First-principles data

1. Al(CH₃)Cl₂* → AlCl₂* + CH₃* on Al/Ru-terminated RuAl(110): rev-vdW-DF2 Al-C distance in the transition state (breaking bond) 2.34 Å, magnitude of the transition state's imaginary frequency (rigid slab) 145 cm-1, net Bader charge on the adsorbate in the transition state 0.09 e, zero-point correction to the forward barrier -0.03 eV
2. Al(CH₂CHCH₂)(CH₃)₂* → Al(CH₃)₂* + CH₂CHCH₂* on Al-terminated Ni₂Al₃(10-11): rev-vdW-DF2 Al-C distance in the transition state (breaking bond) 2.98 Å, magnitude of the transition state's imaginary frequency (rigid slab) 51 cm-1, net Bader charge on the adsorbate in the transition state -1.72 e, zero-point correction to the forward barrier -0.03 eV